HfWVC<sub>3</sub> (P-3m1) was studied in DFT-PBE, where its calculated band gap equals 0.0 eV.

InAl<sub>4</sub>P<sub>3</sub>As<sub>2</sub> (R3m) was studied in PET-OMat-S (machine-learned potential), where its volume equals 23 Å³/atom.

B20 MnSi (-2.4% uniaxial deformation along [110]) was studied in DFT (LDA), where its net magnetic moment equals 0.5 μB/atom. When unstrained MnSi (P213) is measured, the saturation moment per atom is 0.2 μB (magnetization measurement).

Within DFT-PBE, Ga<sub>3</sub>AsSb<sub>2</sub> (Imm2) is found to have a volume of 28 Å³/atom.

Within DFT-PBEsol, BaSnHf2O6 (Pmm2) is found to have a bulk modulus of 154 GPa.

Within MACE-MPA-0 (machine-learned potential), Mg<sub>3</sub>Zn<sub>2</sub>O<sub>5</sub> (R-3m) is found to have a bulk modulus of 159 GPa.

SnGeSeTe (Pmc2<sub>1</sub>) ((100) in-plane biaxial strain of -2%) was studied in HSE03, where its calculated band gap equals 0.7 eV.

RuRhAl<sub>2</sub> (Pm) was studied in DFT-r2SCAN, where its shortest distance from Rh to another atom equals 2.563 Å.

Fe<sub>5</sub>Pt<sub>3</sub>Ni<sub>2</sub> (P4/mmm) (at a pressure of 5 GPa) was studied in DFT-PBEsol, where its change in volume equals -2.134 %.

Within optB88-vdW, chalcopyrite CdSnAs<sub>2</sub> (I-42d) is found to have a lowest optical phonon at the zone centre (negative if imaginary) of 40.83 cm⁻¹.

MgCdZn2Te4 (P-4m2) was studied in PBE+D3, where its hole mass (harmonic mean over directions) equals 0.251 m_e.

MnRhNiSi (F-43m) was studied in DFT-r2SCAN, where its density of states within about 0.2 eV of the Fermi level equals 0.695 states/eV per atom, its mean Fermi velocity equals 4.016 10⁵ m/s, its spin polarisation near the Fermi level equals -44.13 % and its largest spin moment on one atom equals 3.798 μB.

Within HSE06@PBE, Mg<sub>2</sub>HfPbO<sub>6</sub> (Amm2) is found to have a calculated smallest direct gap of 2.571 eV.

MgCdCo<sub>4</sub>O<sub>8</sub> (F-43m) was studied in DFT-PBE, where its lattice constant a equals 8.314 Å, its density equals 5.785 g/cm³, its mean distance to the nearest neighbour equals 1.951 Å, its shortest distance from Mg to its first shell of neighbours equals 2.017 Å and its longest distance from Mg to its first shell of neighbours equals 2.017 Å.

Within DFT-PBEsol, NiCu (P-6m2) is found to have a resistivity times mean free path, ρλ (along c) of 10.54 10⁻¹⁶ Ω m².

B20 CoSi (P2<sub>1</sub>3) ((111) biaxial strain, ε<sub>∥</sub> = +1.5%, ε<sub>⊥</sub> = 0) was studied in GFN1-xTB (tight binding), where its lowest optical phonon at the zone centre (negative if imaginary) equals 154.0 cm⁻¹.

layered Li2MnO3 (C2/m) (+3% biaxial strain in the (001) plane) was studied in DFT (LDA), where its longest distance from O to its first shell of neighbours equals 2.161 Å and its strain normal to the (001) plane equals -1.357 %.

YInN<sub>2</sub> (R-3m) (at a pressure of 3 GPa) was studied in HSE06@PBE, where its calculated band gap equals 2.9 eV.

Ga<sub>3</sub>AlO<sub>6</sub> (Cm) ((001) in-plane biaxial strain of +1.5%) was studied in GFN1-xTB (tight binding), where its volume equals 11 Å³/atom.

Within DFT-PBE, TeMoO6 (P4/mmm) (remark: doubtful) is found to have a mean distance from the Te site to its 6 nearest neighbours of 1.921 Å.

Within DFT-PBEsol, Cd<sub>3</sub>HgSTe<sub>3</sub> (Pm) ((100) in-plane biaxial strain of -0.5%) is found to have a calculated band gap of 0.0 eV.

Within r2SCAN+rVV10, Ga6Se5S (Cm) (remark: doubtful: it includes the strain energy of another functional's geometry) is found to have a formation energy of -0.7 eV/atom.

L10 NiFe (at a pressure of 20 GPa) was studied in DFT-PBE, where its density of states within about 0.2 eV of the Fermi level equals 0.617 states/eV per atom, its mean Fermi velocity equals 4.662 10⁵ m/s and its largest spin moment on one atom equals 2.469 μB. In the lab, Fe0.5Ni0.5 (alloy, Fm-3m) at ambient pressure shows an ordered moment of 2.6 μB (for Fe, neutron diffraction and magnetometry).

Within r2SCAN+D3(BJ), NbMoSe4 (Cm) is found to have a density of states within about 0.2 eV of the Fermi level of 0.541 states/eV per atom.

Pb2HfZrO6 (Pmm2) (on the lattice of Pb2HfTiO6) was studied in DFT-HSE06, where its calculated band gap equals 3.2 eV.

Within DFT-PBE, SrSc<sub>2</sub>TiO<sub>6</sub> (Imm2) is found to have a calculated smallest direct gap of 2.978 eV.

Within PET-OMat-S (machine-learned potential), SrFe<sub>2</sub>ZrO<sub>6</sub> (R32) is found to have a lowest optical phonon at the zone centre (negative if imaginary) of -231.8 cm⁻¹.

Nb<sub>2</sub>Mo<sub>2</sub>SSe<sub>7</sub> (P3m1) was studied in rev-vdW-DF2, where its formation energy equals -0.8 eV/atom.

SnGeSi2O8 (P3) (at 4 GPa) was studied in HSE06@PBE, where its calculated smallest direct gap equals 5.011 eV.

Within DFT (LDA), Al<sub>3</sub>AsP<sub>2</sub> (P3m1) is found to have a lowest optical phonon at the zone centre (negative if imaginary) of 78.16 cm⁻¹.

GaAlN<sub>2</sub> (P3m1) ((0001) biaxial strain, ε<sub>∥</sub> = +2%, ε<sub>⊥</sub> = 0) was studied in PBE+D3(BJ), where its mean electron effective mass equals 0.22 m_e.

In<sub>2</sub>Al<sub>4</sub>As<sub>4</sub>BiP (P3m1) (at a pressure of 6 GPa) was studied in DFT-PBEsol, where its volume equals 23 Å³/atom.